trigonal KAlBiH (P3m1); r2SCAN; volume: 26.4 Å³ per atom